Relaxed structures from a DFT study of As on Ga's site at the Ga core of the perfect 60° dislocation in GaP (F-43m)

They can include metastable forms and reference structures, such as a clean host or a free molecule. Learned potentials proposed many of the starting structures, and made any amorphous part.

Carriers that the clean core traps (288 Ga and 288 P atoms, charge -2), relaxed in r2SCAN:
576
Lattice="18.2202 -18.9769 -0.8794 21.7806 18.9769 0.4988 0 0 15.4207" pbc="T T T"
P 23.799 -0.413 -0.211
P 22.112 -3.566 0.005
Ga 17.617 -2.766 -0.012
Ga 24.328 -2.746 0.01
P 20.061 -6.723 0.145
Ga 22.278 -5.93 0.126
P 15.467 -3.606 0.069
P 19.857 -16.206 0.186
Ga 15.494 -15.426 0.238
Ga 22.142 -15.408 0.188
P 22.299 -13.035 0.216
Ga 17.858 -12.252 0.242
Ga 24.572 -12.27 0.235
P 17.901 -9.89 0.244
P 24.622 -9.873 0.214
Ga 20.116 -9.088 0.203
P 26.882 -6.634 0.191
Ga 15.632 -5.954 0.203
P 29.178 -3.262 0.167
P 15.647 -13.064 0.299
Ga 26.877 -9.055 0.253
Ga 29.136 -5.714 0.252
P 10.663 -0.658 0.265
Ga 13.519 -9.124 0.358
P 13.467 -6.794 0.36
Ga 11.186 -2.928 0.384
Ga 31.664 -2.595 0.433
P 11.325 -9.899 0.481
Ga 9.105 -6.132 0.588
P 38.913 -0.418 0.622
P 32.338 -0.311 0.605
Ga 34.597 0.399 0.617
P 6.883 -6.782 0.695
P 9.097 -3.843 0.706
Ga 4.985 -2.746 0.841
P 35.066 2.745 0.794
Ga 33.106 6.761 0.92
P 5.526 -0.426 1.033
Ga 7.873 0.301 1.043
Ga 1.184 0.424 1.003
Ga 30.872 3.798 0.965
P 30.886 6.103 1.024
P 8.49 2.635 1.107
Ga 28.664 9.879 1.13
Ga 29.066 0.834 1.152
P 28.685 3.124 1.23
Ga 10.912 3.325 1.233
P 10.88 5.782 1.214
Ga 26.483 6.834 1.24
P 13.133 9.092 1.233
P 26.45 9.156 1.24
P 24.331 5.946 1.328
Ga 13.126 6.668 1.286
P 19.875 9.079 1.335
Ga 15.391 9.882 1.303
Ga 22.093 9.885 1.314
P 22.148 12.248 1.335
P 15.454 12.271 1.3
Ga 17.725 13.039 1.344
Ga 24.362 13.072 1.3
P 15.621 2.73 1.418
Ga 24.476 3.586 1.383
P 17.695 5.915 1.367
Ga 19.915 6.711 1.368
P 17.925 15.405 1.396
P 24.537 15.428 1.372
Ga 20.208 16.217 1.41
P 13.863 -0.51 1.5
P 22.313 2.755 1.476
Ga 17.839 3.543 1.451
Ga 16.012 0.371 1.599
P 20.512 -0.42 1.693
P 27.134 -0.296 1.727
Ga 22.682 0.404 1.686
P 18.753 -3.572 1.938
Ga 20.942 -2.767 1.904
P 25.572 -3.496 1.976
Ga 14.346 -2.81 1.978
Ga 27.818 -2.578 2.005
Ga 18.782 -15.406 2.121
Ga 21.189 -12.243 2.144
P 21.24 -9.871 2.133
Ga 23.481 -9.081 2.131
P 16.74 -6.745 2.131
P 23.445 -6.702 2.069
Ga 18.93 -5.932 2.065
Ga 25.681 -5.873 2.092
P 16.542 -16.232 2.152
P 18.95 -13.041 2.162
Ga 14.579 -12.255 2.238
P 27.997 -9.906 2.198
Ga 16.8 -9.099 2.177
P 30.266 -6.602 2.206
P 14.607 -9.91 2.27
Ga 12.369 -6.034 2.304
Ga 32.558 -5.871 2.34
P 12.256 -3.713 2.29
Ga 10.222 -9.163 2.432
P 32.72 -3.492 2.38
Ga 35.064 -2.747 2.447
P 10.2 -6.856 2.489
Ga 31.144 0.65 2.463
Ga 5.844 -5.967 2.647
P 35.599 -0.418 2.552
Ga 37.871 0.399 2.558
P 5.935 -3.628 2.744
Ga 8.146 -2.969 2.674
Ga 34.049 3.61 2.73
P 31.858 2.903 2.841
P 34.16 5.95 2.822
P 2.218 -0.395 2.926
P 8.767 -0.702 2.996
Ga 4.506 0.414 2.958
P 5.014 2.755 2.993
Ga 7.364 3.48 3.029
P 7.466 5.879 3.049
Ga 29.788 6.828 2.978
P 29.769 9.142 3.035
Ga 9.75 6.638 3.12
Ga 12.008 9.943 3.139
P 12.172 2.615 3.2
Ga 27.631 3.806 3.155
P 14.303 5.891 3.236
P 27.578 6.118 3.163
P 16.521 9.08 3.24
P 23.184 9.092 3.237
Ga 25.373 9.925 3.182
P 25.41 12.265 3.216
Ga 12.621 0.243 3.318
P 25.559 2.817 3.338
Ga 14.409 3.5 3.305
P 21.036 5.923 3.304
Ga 16.544 6.698 3.28
Ga 23.231 6.734 3.257
Ga 18.762 9.869 3.261
P 18.827 12.239 3.27
Ga 21.068 13.043 3.271
P 21.267 15.407 3.328
Ga 23.512 16.243 3.315
P 19 2.75 3.405
Ga 21.192 3.56 3.386
P 17.187 -0.425 3.576
Ga 19.362 0.394 3.582
Ga 25.988 0.486 3.582
P 23.841 -0.397 3.653
Ga 17.616 -2.767 3.844
P 15.467 -3.607 3.925
P 22.119 -3.558 3.86
Ga 24.337 -2.736 3.859
P 19.855 -16.205 4.041
Ga 22.142 -15.408 4.043
P 20.064 -6.72 4.001
P 26.879 -6.637 4.042
Ga 22.282 -5.925 3.98
P 29.164 -3.273 4.009
Ga 15.482 -15.427 4.087
P 22.298 -13.035 4.071
Ga 17.855 -12.252 4.096
Ga 24.571 -12.27 4.09
P 17.901 -9.889 4.099
P 24.622 -9.874 4.068
Ga 20.116 -9.086 4.057
Ga 26.876 -9.057 4.107
Ga 15.63 -5.956 4.058
Ga 29.133 -5.726 4.1
P 10.664 -0.659 4.121
P 15.642 -13.064 4.152
Ga 13.518 -9.127 4.212
P 13.466 -6.797 4.215
Ga 11.186 -2.929 4.24
P 11.323 -9.905 4.336
Ga 31.623 -2.597 4.289
Ga 9.106 -6.133 4.444
P 32.185 -0.269 4.406
P 38.91 -0.42 4.474
Ga 34.509 0.416 4.455
P 6.883 -6.784 4.551
P 9.097 -3.843 4.562
P 35.043 2.751 4.64
Ga 4.987 -2.747 4.697
Ga 30.897 3.788 4.798
Ga 33.107 6.754 4.771
P 5.53 -0.428 4.887
Ga 7.875 0.3 4.898
Ga 1.182 0.425 4.857
P 30.886 6.093 4.878
P 8.491 2.635 4.962
P 28.725 3.043 5.044
Ga 28.666 9.876 4.986
Ga 10.912 3.325 5.088
P 10.88 5.781 5.068
Ga 13.126 6.668 5.14
Ga 26.486 6.833 5.101
P 13.132 9.092 5.087
P 26.452 9.154 5.101
P 17.695 5.914 5.223
P 24.331 5.954 5.19
Ga 19.915 6.711 5.226
P 19.875 9.078 5.191
Ga 15.39 9.882 5.156
Ga 22.093 9.883 5.172
P 22.149 12.246 5.191
P 15.454 12.272 5.152
Ga 17.725 13.039 5.199
Ga 24.363 13.07 5.16
P 17.925 15.405 5.249
P 24.539 15.427 5.228
P 15.622 2.73 5.274
P 22.309 2.756 5.336
Ga 17.84 3.543 5.308
Ga 24.464 3.599 5.253
Ga 20.208 16.215 5.264
P 13.861 -0.511 5.357
P 20.521 -0.419 5.549
Ga 16.011 0.371 5.457
Ga 22.693 0.406 5.538
P 27.148 -0.332 5.565
Ga 29.066 0.874 5.748
P 18.756 -3.571 5.793
P 25.574 -3.502 5.831
Ga 14.345 -2.811 5.834
Ga 20.945 -2.765 5.759
P 23.447 -6.701 5.924
Ga 18.932 -5.931 5.92
Ga 25.685 -5.882 5.947
Ga 27.835 -2.635 5.873
P 16.532 -16.231 6.002
Ga 18.777 -15.406 5.973
P 18.947 -13.04 6.016
Ga 21.188 -12.243 5.998
P 21.24 -9.871 5.987
Ga 16.802 -9.097 6.032
Ga 23.481 -9.082 5.985
P 16.742 -6.743 5.986
Ga 14.585 -12.249 6.095
P 14.608 -9.906 6.126
P 27.997 -9.907 6.053
P 30.266 -6.603 6.058
P 12.256 -3.716 6.146
Ga 12.369 -6.036 6.159
Ga 32.558 -5.871 6.188
P 32.719 -3.486 6.221
Ga 10.223 -9.168 6.287
P 10.2 -6.86 6.344
Ga 35.064 -2.745 6.296
P 35.563 -0.408 6.378
Ga 37.854 0.402 6.397
Ga 31.356 0.669 6.439
Ga 5.844 -5.97 6.504
Ga 8.145 -2.971 6.529
P 5.934 -3.63 6.6
Ga 34.08 3.628 6.593
P 31.883 2.948 6.709
P 34.165 5.961 6.681
P 2.225 -0.394 6.774
Ga 4.51 0.415 6.81
P 5.015 2.756 6.847
Ga 29.8 6.82 6.836
P 8.765 -0.704 6.852
Ga 7.365 3.48 6.883
P 7.466 5.879 6.904
P 29.771 9.134 6.89
Ga 27.658 3.767 7.004
P 27.598 6.082 7.006
Ga 9.751 6.638 6.975
Ga 12.009 9.941 6.993
Ga 25.377 9.917 7.044
P 12.171 2.614 7.055
P 14.301 5.891 7.091
Ga 16.543 6.697 7.135
Ga 23.232 6.734 7.12
P 16.52 9.078 7.092
P 23.184 9.092 7.097
Ga 18.761 9.868 7.115
P 18.828 12.237 7.123
P 25.411 12.259 7.075
Ga 21.068 13.042 7.125
Ga 12.617 0.242 7.173
P 25.573 2.807 7.19
Ga 14.407 3.499 7.16
Ga 21.194 3.559 7.249
P 21.037 5.922 7.162
P 21.27 15.405 7.18
Ga 23.514 16.245 7.167
P 19.002 2.75 7.262
P 17.191 -0.424 7.432
Ga 19.369 0.395 7.439
P 23.856 -0.407 7.505
Ga 25.998 0.481 7.46
P 22.123 -3.558 7.716
Ga 17.617 -2.766 7.699
Ga 24.344 -2.748 7.721
Ga 22.284 -5.926 7.836
P 15.467 -3.607 7.78
P 19.856 -16.204 7.891
Ga 15.492 -15.423 7.947
Ga 22.142 -15.408 7.895
P 22.299 -13.034 7.925
Ga 24.571 -12.27 7.944
P 24.622 -9.874 7.923
Ga 20.118 -9.085 7.913
P 20.065 -6.719 7.856
P 26.881 -6.639 7.899
Ga 15.631 -5.956 7.913
P 29.173 -3.285 7.876
P 15.644 -13.061 8.009
Ga 17.858 -12.251 7.952
P 17.902 -9.888 7.955
Ga 26.877 -9.06 7.962
Ga 29.138 -5.74 7.958
P 10.662 -0.662 7.976
Ga 13.518 -9.128 8.069
P 13.466 -6.797 8.071
Ga 11.185 -2.931 8.095
Ga 31.641 -2.626 8.149
P 11.323 -9.906 8.193
Ga 9.104 -6.137 8.299
P 38.917 -0.419 8.306
P 32.269 -0.309 8.334
Ga 34.575 0.418 8.332
P 6.882 -6.791 8.406
P 9.096 -3.847 8.417
P 35.053 2.758 8.506
Ga 4.986 -2.746 8.551
Ga 33.109 6.753 8.634
P 5.528 -0.426 8.742
Ga 1.187 0.426 8.701
Ga 30.897 3.784 8.687
P 30.888 6.088 8.742
Ga 7.873 0.301 8.754
P 8.49 2.635 8.817
Ga 28.666 9.868 8.843
P 28.736 3.008 8.921
Ga 10.911 3.325 8.943
P 10.88 5.781 8.923
P 13.132 9.091 8.942
P 24.338 5.943 9.045
Ga 13.125 6.667 8.995
Ga 26.506 6.789 8.961
P 19.873 9.079 9.046
P 26.46 9.122 8.953
Ga 15.39 9.879 9.008
Ga 22.089 9.885 9.027
P 22.147 12.248 9.046
P 15.455 12.268 8.999
Ga 17.726 13.037 9.049
Ga 24.36 13.076 9.011
P 15.62 2.73 9.129
Ga 24.485 3.588 9.124
P 17.692 5.915 9.077
Ga 19.912 6.712 9.08
P 17.929 15.404 9.094
P 24.537 15.431 9.082
Ga 20.213 16.216 9.113
P 13.859 -0.511 9.21
P 22.324 2.752 9.191
Ga 17.837 3.543 9.163
Ga 16.008 0.37 9.31
P 20.533 -0.417 9.402
P 27.172 -0.336 9.438
Ga 22.712 0.403 9.401
P 18.758 -3.57 9.648
Ga 20.947 -2.766 9.616
P 25.579 -3.504 9.693
Ga 14.344 -2.812 9.688
Ga 27.843 -2.642 9.743
Ga 29.103 0.846 9.688
Ga 18.786 -15.403 9.828
P 21.242 -9.87 9.843
Ga 23.483 -9.081 9.841
P 16.742 -6.742 9.841
P 23.448 -6.701 9.78
Ga 18.932 -5.93 9.776
Ga 25.687 -5.884 9.806
P 16.546 -16.228 9.858
P 18.952 -13.039 9.871
Ga 21.191 -12.241 9.854
P 27.997 -9.908 9.909
Ga 16.802 -9.096 9.888
P 30.267 -6.609 9.917
Ga 14.587 -12.249 9.954
P 14.609 -9.906 9.982
Ga 12.367 -6.037 10.015
Ga 32.563 -5.889 10.041
P 12.255 -3.716 10.001
Ga 10.22 -9.17 10.145
P 32.737 -3.513 10.073
Ga 35.081 -2.753 10.149
P 10.198 -6.862 10.2
P 35.639 -0.424 10.225
Ga 37.901 0.401 10.244
Ga 31.405 0.666 10.329
Ga 5.843 -5.968 10.356
Ga 8.145 -2.97 10.383
P 5.933 -3.629 10.453
Ga 34.082 3.629 10.463
P 34.167 5.962 10.543
P 2.218 -0.392 10.628
P 31.885 2.949 10.592
P 8.764 -0.703 10.707
Ga 4.506 0.416 10.665
P 5.013 2.756 10.701
Ga 7.364 3.48 10.738
Ga 29.797 6.813 10.704
P 29.769 9.129 10.748
P 7.465 5.878 10.759
Ga 9.75 6.636 10.83
Ga 12.009 9.937 10.85
P 12.17 2.615 10.91
Ga 27.697 3.706 10.942
P 14.301 5.892 10.947
P 27.609 6.037 10.874
P 16.519 9.08 10.948
P 23.183 9.09 10.947
Ga 25.374 9.922 10.882
P 25.409 12.263 10.921
Ga 12.618 0.243 11.028
Ga 14.407 3.5 11.015
P 21.036 5.921 11.012
Ga 16.542 6.698 10.99
Ga 23.232 6.731 10.972
Ga 18.76 9.869 10.971
P 18.826 12.24 10.978
Ga 21.066 13.045 10.98
P 21.267 15.409 11.035
Ga 23.512 16.247 11.023
P 19.001 2.75 11.113
P 25.586 2.788 11.057
Ga 21.195 3.557 11.1
P 17.188 -0.425 11.281
Ga 19.364 0.394 11.285
P 23.87 -0.406 11.367
Ga 26.031 0.46 11.362
P 15.466 -3.608 11.634
P 22.122 -3.56 11.571
Ga 17.616 -2.767 11.553
Ga 24.344 -2.749 11.584
P 19.858 -16.204 11.749
P 20.065 -6.72 11.711
Ga 22.283 -5.926 11.693
P 29.181 -3.282 11.738
Ga 15.5 -15.423 11.802
Ga 22.143 -15.408 11.752
P 22.299 -13.034 11.781
Ga 17.861 -12.25 11.807
Ga 24.572 -12.27 11.8
P 17.903 -9.888 11.81
P 24.622 -9.874 11.779
Ga 20.118 -9.086 11.768
Ga 26.877 -9.059 11.819
P 26.882 -6.639 11.758
Ga 15.629 -5.957 11.768
Ga 29.139 -5.734 11.816
P 10.661 -0.66 11.831
P 15.65 -13.061 11.865
Ga 13.515 -9.13 11.925
P 13.465 -6.799 11.926
Ga 11.185 -2.929 11.95
P 11.321 -9.911 12.049
Ga 31.664 -2.645 11.994
P 32.396 -0.367 12.132
Ga 9.104 -6.134 12.153
P 38.922 -0.418 12.174
Ga 34.65 0.404 12.167
P 6.882 -6.784 12.259
P 9.096 -3.844 12.271
Ga 4.984 -2.746 12.406
P 35.068 2.753 12.362
Ga 33.099 6.746 12.496
P 5.525 -0.426 12.597
Ga 7.871 0.301 12.608
Ga 1.189 0.426 12.562
Ga 30.859 3.76 12.575
P 30.88 6.073 12.606
P 8.489 2.635 12.672
Ga 28.664 9.876 12.694
Ga 10.91 3.325 12.799
P 10.879 5.781 12.779
Ga 26.489 6.823 12.788
P 13.132 9.092 12.799
P 26.451 9.147 12.791
P 28.739 2.909 12.871
P 17.693 5.915 12.932
P 24.335 5.94 12.893
Ga 13.125 6.667 12.851
Ga 19.914 6.712 12.934
P 19.874 9.08 12.9
Ga 15.39 9.879 12.866
Ga 22.091 9.885 12.88
P 22.146 12.249 12.9
P 15.455 12.267 12.861
Ga 17.725 13.037 12.907
Ga 24.361 13.073 12.865
P 24.536 15.43 12.937
P 15.621 2.731 12.983
P 22.317 2.753 13.041
Ga 17.839 3.544 13.016
Ga 24.484 3.58 12.982
P 17.931 15.403 12.956
Ga 20.213 16.217 12.972
P 13.862 -0.51 13.065
P 20.515 -0.421 13.247
Ga 16.011 0.371 13.164
Ga 22.687 0.402 13.242
P 27.2 -0.331 13.321
P 18.754 -3.572 13.502
Ga 14.346 -2.81 13.543
Ga 20.943 -2.767 13.469
P 23.444 -6.706 13.635
Ga 18.931 -5.931 13.63
P 25.572 -3.509 13.55
Ga 27.831 -2.619 13.591
P 16.547 -16.231 13.717
Ga 18.786 -15.405 13.686
P 18.951 -13.04 13.728
Ga 21.19 -12.243 13.71
P 21.24 -9.872 13.698
Ga 16.802 -9.096 13.742
Ga 23.48 -9.084 13.697
P 16.741 -6.743 13.696
Ga 25.68 -5.883 13.662
Ga 14.588 -12.249 13.807
P 14.61 -9.906 13.837
P 27.997 -9.907 13.765
P 30.266 -6.602 13.777
Ga 12.369 -6.034 13.869
Ga 32.561 -5.881 13.903
P 12.256 -3.713 13.856
P 32.734 -3.506 13.941
Ga 10.222 -9.162 13.998
Ga 35.077 -2.75 14.007
Ga 29.11 0.783 13.983
P 10.2 -6.855 14.054
P 35.634 -0.424 14.104
Ga 37.894 0.399 14.113
Ga 31.462 0.592 14.052
Ga 5.843 -5.968 14.211
Ga 8.145 -2.97 14.239
P 5.933 -3.628 14.309
Ga 34.077 3.624 14.317
P 31.899 2.909 14.438
P 34.172 5.959 14.396
P 2.217 -0.393 14.489
Ga 4.506 0.415 14.523
Ga 29.784 6.832 14.548
P 8.765 -0.702 14.561
P 5.013 2.756 14.558
Ga 7.364 3.48 14.594
P 7.466 5.879 14.615
P 29.77 9.146 14.6
Ga 27.652 3.826 14.719
P 27.572 6.131 14.711
Ga 9.75 6.638 14.686
Ga 12.008 9.943 14.707
Ga 25.375 9.919 14.738
P 12.171 2.615 14.765
P 14.302 5.891 14.802
Ga 16.544 6.699 14.846
Ga 23.234 6.733 14.821
P 16.52 9.081 14.805
P 23.183 9.092 14.801
Ga 18.761 9.87 14.826
P 18.826 12.24 14.835
P 25.41 12.261 14.777
Ga 21.066 13.045 14.836
Ga 12.62 0.244 14.883
P 25.588 2.783 14.902
Ga 14.408 3.5 14.87
P 21.037 5.922 14.867
P 21.266 15.409 14.893
Ga 23.511 16.246 14.879
P 19 2.75 14.968
Ga 21.193 3.557 14.952
P 17.19 -0.424 15.138
Ga 19.367 0.394 15.142
Ga 25.96 0.415 15.172
